First-principles data

SrCa₂ (P4/nmm) by r²SCAN => reflectivity (450 nm) 65 %, reflectivity (550 nm) 76 %, reflectivity (633 nm) 73 %, reflectivity (650 nm) 73 %
YPoI (Pmmn) by r²SCAN => r2SCAN band gap before spin-orbit correction 1.27 eV
AgS2O7 (P-1) by r²SCAN => C11 49.8 GPa, C12 29.4 GPa, C13 36.1 GPa, C22 36.2 GPa, C23 24.4 GPa, C33 50.3 GPa
BaAgAu (P6̄m2) by r²SCAN => real part of the dielectric function at 633 nm -6.4, imaginary relative permittivity (2nk) at 633 nm 16